compound & space group & theory & remark & mixing enthalpy with respect to C2/m PtInF6 and C2/m PdInF6 [meV atom⁻¹] \\
\hline
PdPtIn2F12 & C2/m & rev-vdW-DF2 & doubtful: the cell and its end members may not have kept one structure & -21.09 \\